DFT results

Within PBEsol on HSE06 geometries, B on Ga's site next to Mn on Ga's site in wurtzite GaN (P63mc) (charge +2, spin 1, about Cs symmetry, nucleus: Ga with 4 N at 1.93 to 2.03 Å, 3.19 Å from the atom with the most spin, mean of 2 alike) is found to have a quadrupole coupling eQVzz/h of ⁶⁹Ga of 20.8 MHz and a net spin on the atom (in its Voronoi cell) of 0.010 electrons.